Computed values

* hydroxylated (101) face of α-cristobalite (SiO2) bearing 4.9 Q³ silanols per nm², etch step (*O)3Si(SH) + HCl(g) → (*O)2SiCl(SH) + *OH (HCl breaking the Si-O back bond), 1.63 nm² cell: transition-state theory on r²SCAN+rVV10 (remark: this method missed its lab check on barriers) log10 of the rate of crossing the barrier in s⁻¹ (from the gas at 1 Torr, per free site, 25 °C) -21.9, log10 of the rate of crossing the barrier in s⁻¹ (from the gas at 1 Torr, per free site, 250 °C) -11.5, log10 of the rate of crossing the barrier in s⁻¹ (from the gas at 1 Torr, per free site, 600 °C) -5.9, log10 of the rate constant of crossing the barrier in s⁻¹ (from the adsorbed state, 25 °C) -17.9, log10 of the rate constant of crossing the barrier in s⁻¹ (from the adsorbed state, 250 °C) -4.8, log10 of the rate constant of crossing the barrier in s⁻¹ (from the adsorbed state, 600 °C) 2.1
* hydrogen-covered silicon (110) surface, reaction Si3H8(g) + H* → SiH3* + Si2H6(g) (exchange with a surface group; the molecule's Si atom gives one of its own H atoms to the leaving group, and takes the surface's) at a surface Si atom, 1.25 nm² cell: transition-state theory on RPBE//r²SCAN+rVV10 (remark: not checked against measurements) log10 of the rate of crossing the barrier in s⁻¹ (from the gas at 1 Torr, per free site, 400 °C) -13.6, log10 of the rate of crossing the barrier in s⁻¹ (from the gas at 1 Torr, per free site, 600 °C) -10.2, log10 of the rate of crossing the barrier in s⁻¹ (from the gas at 1 Torr, per free site, 800 °C) -8.0, log10 of the rate of crossing the barrier in s⁻¹ (from the gas at 1 Torr, per free site, 1000 °C) -6.4